Simulation summary

| crystal | space group | system | functional | hole effective mass (harmonic mean over directions) [m₀] | strain energy per atom [meV/atom] | uniaxial stress (tension positive) [GPa] |
|---|---|---|---|---|---|---|
| Al3AsSb2 | P-4m2 | +2.25% uniaxial strain along [001] | PBE | 0.161 | 2.570 | 1.359 |